First-principles data

crystal, space group, case, observed, functional, remark, result
Hf3TiN2, Amm2, -, -, revPBE, -, theoretical Eg 0.00 eV
trigonal Cd₃SSe₂(101̄0) surface, #164, 13.6 Å film, -, optB88-vdW, -, E_vac − E_VBM 4.63 eV
half-Heusler ScNiSb, -, "point defect Ag_Ni, 12.5% Ag", -, PBEsol+U, doubtful, net spin magnetization integrated over the cell 0.002 μ_B; largest single-site spin moment (m_max) 0.000 μ_B
Al2PAs, Cm, "neutral P vacancy (site 1 of 3), 36-atom cell, from the pure elements", -, WC, doubtful: it includes the strain energy of another functional's geometry, E_f 4.04 eV
monoclinic CoNiGeSi(001) surface, #4, 13.6 Å film, -, PET-OMat-S (machine-learned potential), -, specific surface energy 1.23 J m⁻²
cubic elemental sulfur (S), #221, "(001) surface plane, 20.3 Å film", bulk S (Fddd): band gap = 2.65 eV (direct), r2SCAN, -, theoretical Eg 0.00 eV
tetragonal rubidium indium sulfide (RbInS₂), #140, "point defect Inᵢ⁰, 32-atom cell, from the pure elements", -, PET-OMat-S (machine-learned potential), -, E_f 2.40 eV
bcc elemental rubidium, -, -, -, PBE, -, N(E) within ~0.4 eV of EF 0.890 states/eV per atom